Simulation summary

Compound; Space group; System; Theory; Remark; Result
natisite-type Li2TiSiO5; -; -; GGA-PBE; -; directional harmonic mean hole mass ⟨1/mh*⟩⁻¹ 1.540 mₑ
Mg2IBr3; -; two-dimensional crystal; GGA-PBEsol; -; "directional harmonic mean hole mass ⟨1/mh*⟩⁻¹ 0.542 mₑ; average in-plane Young's modulus of the sheet 26.45 N/m"
cubic perovskite CaTiO3; -; -; MS2; doubtful; directional harmonic mean hole mass ⟨1/mh*⟩⁻¹ 1.157 mₑ
orthorhombic Hf2ZrGeO8; C222; -; GGA-PBEsol; doubtful; directional harmonic mean hole mass ⟨1/mh*⟩⁻¹ 4.684 mₑ